Computed values

Q: What does r2SCAN + T-matrix and Boltzmann transport give for Ba_{Al} in wurtzite AlN (charge -1, no free-carrier scattering, 1e20 defects/cm³, 300 K, relaxation-time approximation) (remark: this method missed its lab check on dopants that give free carriers; the defect's scattering is probably a little low)?
A: The phonon frequency at 50% cumulative lattice thermal conductivity is 6.6 THz and the phonon mean free path Λ corresponding to a normalized cumulative thermal conductivity of 50% is 48 nm.

Task: estimate the r2SCAN + T-matrix and Boltzmann transport result for Si_{Al} in AlSb (space group F-43m) (charge +1, no free-carrier scattering, 1e20 defects/cm³, 300 K, relaxation-time approximation) (remark: this method missed its lab check on dopants that give free carriers; the defect's scattering is probably a little low).
Answer: phonon frequency at 50% cumulative lattice thermal conductivity 1.6 THz and phonon mean free path Λ corresponding to a normalized cumulative thermal conductivity of 50% 310 nm

Q: What does r2SCAN + T-matrix and Boltzmann transport give for Ti_{Al} in cubic AlP (charge +1, no free-carrier scattering, 1e20 defects/cm³, 300 K, relaxation-time approximation) (remark: this method missed its lab check on dopants that give free carriers; the defect's scattering is probably a little low)?
A: The phonon frequency at 50% cumulative lattice thermal conductivity is 2.4 THz and the phonon mean free path Λ corresponding to a normalized cumulative thermal conductivity of 50% is 240 nm.

Q: What does HSE06 (partly with r2SCAN force constants) + T-matrix and Boltzmann transport give for Ag_{C} in 4H-SiC (4H polytype, hexagonal (h) C site, charge +3, no free-carrier scattering, 1e20 defects/cm³, 300 K, relaxation-time approximation) (remark: the same calculation in r2SCAN missed its lab check on dopants that give free carriers; the defect's scattering is probably a little low; from a small supercell, whose images affect the defect strongly)?
A: The phonon frequency at 50% cumulative lattice thermal conductivity is 4.8 THz and the phonon mean free path Λ corresponding to a normalized cumulative thermal conductivity of 50% is 290 nm.

Task: estimate the r2SCAN + T-matrix and Boltzmann transport result for Si on Be's site in wurtzite BeO (space group P63mc) (neutral, 1e20 defects/cm³, 300 K, relaxation-time approximation) (remark: this method missed its lab check).
Answer: phonon frequency at 50% cumulative lattice thermal conductivity 10 THz and phonon mean free path Λ corresponding to a normalized cumulative thermal conductivity of 50% 30 nm

Task: estimate the r2SCAN + T-matrix and Boltzmann transport result for a vacancy on Ga's site in zinc-blende GaP (space group F-43m) (charge -3, no free-carrier scattering, 1e20 defects/cm³, 300 K, relaxation-time approximation) (remark: this method missed its lab check on dopants that give free carriers; the defect's scattering is probably a little low; the change in the bonds probably reaches beyond the atoms calculated; a lower structure may have been missed; this charge state may not be the stable one).
Answer: phonon frequency at 50% cumulative lattice thermal conductivity 1.3 THz and phonon mean free path Λ corresponding to a normalized cumulative thermal conductivity of 50% 460 nm

Q: What does PBEsol (partly with r2SCAN force constants) + T-matrix and Boltzmann transport give for Ti_{C} in C (space group Fd-3m) (neutral, 1e20 defects/cm³, 300 K, relaxation-time approximation) (remark: the same calculation in r2SCAN missed its lab check; from a small supercell, whose images affect the defect strongly)?
A: The phonon frequency at 50% cumulative lattice thermal conductivity is 4.9 THz and the phonon mean free path Λ corresponding to a normalized cumulative thermal conductivity of 50% is 1900 nm.

Q: What does PBEsol (partly with r2SCAN force constants) + T-matrix and Boltzmann transport give for Cr_{Si} in diamond cubic Si (neutral, 2 unpaired electrons, 1e20 defects/cm³, 300 K, relaxation-time approximation) (remark: the same calculation in r2SCAN missed its lab check; leaves out scattering by the defect's spin or reorientation; from a small supercell, whose images affect the defect strongly)?
A: The phonon frequency at 50% cumulative lattice thermal conductivity is 1.4 THz and the phonon mean free path Λ corresponding to a normalized cumulative thermal conductivity of 50% is 1500 nm.

Task: estimate the r2SCAN + T-matrix and Boltzmann transport result for Ag_{Ga} in zinc-blende GaAs (space group F-43m) (charge -2, no free-carrier scattering, 1e20 defects/cm³, 300 K, relaxation-time approximation) (remark: this method missed its lab check on dopants that give free carriers; the defect's scattering is probably a little low).
Answer: phonon frequency at 50% cumulative lattice thermal conductivity 1.7 THz and phonon mean free path Λ corresponding to a normalized cumulative thermal conductivity of 50% 120 nm

Task: estimate the PBEsol (partly with r2SCAN force constants) + T-matrix and Boltzmann transport result for Bi_{P} in zinc-blende InP (space group F-43m) (neutral, 1e20 defects/cm³, 300 K, relaxation-time approximation) (remark: the same calculation in r2SCAN missed its lab check).
Answer: phonon frequency at 50% cumulative lattice thermal conductivity 1.5 THz and phonon mean free path Λ corresponding to a normalized cumulative thermal conductivity of 50% 220 nm

Q: What does r2SCAN + T-matrix and Boltzmann transport give for W_{Sn} in rutile SnO2 (charge +2, no free-carrier scattering, 1e20 defects/cm³, 300 K, relaxation-time approximation) (remark: this method missed its lab check on dopants that give free carriers; the defect's scattering is probably a little low; the change in the bonds probably reaches beyond the atoms calculated)?
A: The phonon frequency at 50% cumulative lattice thermal conductivity is 2.6 THz and the phonon mean free path Λ corresponding to a normalized cumulative thermal conductivity of 50% is 68 nm.

Task: estimate the PBEsol (partly with r2SCAN force constants) + T-matrix and Boltzmann transport result for Y_{Si} in beta-Si3N4 (charge -1, no free-carrier scattering, 1e20 defects/cm³, 300 K, relaxation-time approximation) (remark: the same calculation in r2SCAN missed its lab check on dopants that give free carriers; the defect's scattering is probably a little low; this method makes the pure crystal's conductivity far too high).
Answer: phonon frequency at 50% cumulative lattice thermal conductivity 4.7 THz and phonon mean free path Λ corresponding to a normalized cumulative thermal conductivity of 50% 38 nm

Q: What does HSE06 (partly with r2SCAN force constants) + T-matrix and Boltzmann transport give for Al_{Hf} in monoclinic HfO2 (space group P21/c) (charge +1, no free-carrier scattering, 1e20 defects/cm³, 300 K, relaxation-time approximation) (remark: the same calculation in r2SCAN missed its lab check on dopants that give free carriers; the defect's scattering is probably a little low; the host's anharmonic force constants fit less well than usual; rough, as a distortion around the defect is nearly unstable)?
A: The phonon frequency at 50% cumulative lattice thermal conductivity is 2.3 THz and the phonon mean free path Λ corresponding to a normalized cumulative thermal conductivity of 50% is 22 nm.

Task: estimate the HSE06 (partly with r2SCAN force constants) + T-matrix and Boltzmann transport result for Se_{O} in β-Ga2O3 (space group C2/m) (threefold (two octahedral Ga neighbors) O site, neutral, 1e20 defects/cm³, 300 K, relaxation-time approximation) (remark: the same calculation in r2SCAN missed its lab check).
Answer: phonon frequency at 50% cumulative lattice thermal conductivity 2.1 THz and phonon mean free path Λ corresponding to a normalized cumulative thermal conductivity of 50% 82 nm

Q: What does HSE06 (partly with r2SCAN force constants) + T-matrix and Boltzmann transport give for Mo_{Ga} in hexagonal GaN (charge +3, no free-carrier scattering, 1e20 defects/cm³, 300 K, relaxation-time approximation) (remark: the same calculation in r2SCAN missed its lab check on dopants that give free carriers; the defect's scattering is probably a little low; from a small supercell, whose images affect the defect strongly)?
A: The phonon frequency at 50% cumulative lattice thermal conductivity is 2.0 THz and the phonon mean free path Λ corresponding to a normalized cumulative thermal conductivity of 50% is 1100 nm.

Q: What does HSE06 (partly with r2SCAN force constants) + T-matrix and Boltzmann transport give for C_{Al} in sapphire (Al2O3) (neutral, 1 unpaired electron, C relaxed off the site, 1e20 defects/cm³, 300 K, relaxation-time approximation) (remark: the same calculation in r2SCAN missed its lab check; leaves out scattering by the defect's spin or reorientation)?
A: The phonon frequency at 50% cumulative lattice thermal conductivity is 4.2 THz and the phonon mean free path Λ corresponding to a normalized cumulative thermal conductivity of 50% is 62 nm.

Task: estimate the PBEsol (partly with r2SCAN force constants) + T-matrix and Boltzmann transport result for Au on In's site in bixbyite In2O3 (space group Ia-3) (S6-symmetric In site, charge +2, no free-carrier scattering, 1e20 defects/cm³, 300 K, relaxation-time approximation) (remark: the same calculation in r2SCAN missed its lab check on dopants that give free carriers; the defect's scattering is probably a little low).
Answer: phonon frequency at 50% cumulative lattice thermal conductivity 1.4 THz and phonon mean free path Λ corresponding to a normalized cumulative thermal conductivity of 50% 120 nm

Task: estimate the HSE06 (partly with r2SCAN force constants) + T-matrix and Boltzmann transport result for Ni_{i} in c-BAs (neutral, 1e20 defects/cm³, 300 K, relaxation-time approximation) (remark: the same calculation in r2SCAN missed its lab check).
Answer: phonon frequency at 50% cumulative lattice thermal conductivity 5.0 THz and phonon mean free path Λ corresponding to a normalized cumulative thermal conductivity of 50% 170 nm

Q: What does HSE06 (partly with r2SCAN force constants) + T-matrix and Boltzmann transport give for Sn on Si's site in zinc-blende GeSi (space group F-43m) (ordered model, neutral, 1e20 defects/cm³, 300 K, relaxation-time approximation) (remark: the same calculation in r2SCAN missed its lab check; the real, disordered material conducts heat much less well)?
A: The phonon frequency at 50% cumulative lattice thermal conductivity is 1.5 THz and the phonon mean free path Λ corresponding to a normalized cumulative thermal conductivity of 50% is 590 nm.

Q: What does HSE06 (partly with r2SCAN force constants) + T-matrix and Boltzmann transport give for Sb_{Ga} in ZnInGaO4 (space group R3m) (ordered model, neutral, 1e20 defects/cm³, 300 K, relaxation-time approximation) (remark: the same calculation in r2SCAN missed its lab check; the real, disordered material conducts heat much less well)?
A: The phonon frequency at 50% cumulative lattice thermal conductivity is 1.3 THz and the phonon mean free path Λ corresponding to a normalized cumulative thermal conductivity of 50% is 150 nm.

Q: What does r2SCAN + T-matrix and Boltzmann transport give for Be on Zn's site in zinc-blende ZnSe (space group F-43m) (neutral, 1e20 defects/cm³, 300 K, relaxation-time approximation) (remark: this method missed its lab check; a lower structure may have been missed; this charge state may not be the stable one)?
A: The phonon frequency at 50% cumulative lattice thermal conductivity is 1.3 THz and the phonon mean free path Λ corresponding to a normalized cumulative thermal conductivity of 50% is 130 nm.

Q: What does PBEsol (partly with r2SCAN force constants) + T-matrix and Boltzmann transport give for Fe_{Mg} in rock-salt MgO (charge +1, 5 unpaired electrons, no free-carrier scattering, 1e20 defects/cm³, 300 K, relaxation-time approximation) (remark: the same calculation in r2SCAN missed its lab check on dopants that give free carriers; the defect's scattering is probably a little low; leaves out scattering by the defect's spin or reorientation)?
A: The phonon frequency at 50% cumulative lattice thermal conductivity is 6.3 THz and the phonon mean free path Λ corresponding to a normalized cumulative thermal conductivity of 50% is 29 nm.

Task: estimate the PBEsol (partly with r2SCAN force constants) + T-matrix and Boltzmann transport result for Fe_{Zn} in B4 ZnO (charge +1, 5 unpaired electrons, no free-carrier scattering, 1e20 defects/cm³, 300 K, relaxation-time approximation) (remark: the same calculation in r2SCAN missed its lab check on dopants that give free carriers; the defect's scattering is probably a little low; leaves out scattering by the defect's spin or reorientation).
Answer: phonon frequency at 50% cumulative lattice thermal conductivity 2.0 THz and phonon mean free path Λ corresponding to a normalized cumulative thermal conductivity of 50% 140 nm

Task: estimate the r2SCAN + T-matrix and Boltzmann transport result for Ti_{B} in zinc-blende BP (charge +1, Ti relaxed off the site, no free-carrier scattering, 1e20 defects/cm³, 300 K, relaxation-time approximation) (remark: this method missed its lab check on dopants that give free carriers).
Answer: phonon frequency at 50% cumulative lattice thermal conductivity 2.9 THz and phonon mean free path Λ corresponding to a normalized cumulative thermal conductivity of 50% 770 nm

Q: What does PBEsol (partly with r2SCAN force constants) + T-matrix and Boltzmann transport give for Cd on Ge's site in diamond-cubic Ge (space group Fd-3m) (charge -2, no free-carrier scattering, 1e20 defects/cm³, 300 K, relaxation-time approximation) (remark: the same calculation in r2SCAN missed its lab check on dopants that give free carriers; the host's gap nearly or wholly closes in this functional; sensitive to a small gap between the defect's levels)?
A: The phonon frequency at 50% cumulative lattice thermal conductivity is 0.92 THz and the phonon mean free path Λ corresponding to a normalized cumulative thermal conductivity of 50% is 850 nm.